Calculated properties

Compound, Method, Remark, Result
BaZrO3(110) on CaMg2Sb2(0001), r²SCAN+rVV10 with HSE06 band edges, -, valence offset (film less substrate) -3.88 eV; conduction offset (film less substrate) -0.378 eV
Bi12GeO20(110) on Si(111), r²SCAN+rVV10 with HSE06 band edges, -, valence offset (film less substrate) -1.84 eV; conduction offset (film less substrate) 0.419 eV
CuCl(110) covered by Ti2O(01-11), r²SCAN+rVV10, this method failed a lab check: work of separation, work of separation 2.27 J/m²
CaMg2Sb2(0001) covered by Al(111), r²SCAN+rVV10, this method failed a lab check: work of separation, work of separation 0.809 J/m²